Simulation summary

## orthorhombic AgCNS, under biaxial strain of -1% in the (001) plane
PBEsol results
static dielectric constant ε_0: 6.5

## monoclinic V2HfSrO8 (space group C2/m), +1.5% [001] uniaxial strain
PBEsol results
static dielectric constant ε_0: 15.1

## orthorhombic Ti2Mg2SrO7 (space group Imm2), -2% [100] uniaxial strain
r2SCAN results
static dielectric constant ε_0: 88.3

## Na2Li2SrP2 (space group R-3m)
SG4 results
remark: doubtful
static dielectric constant ε_0: 15.6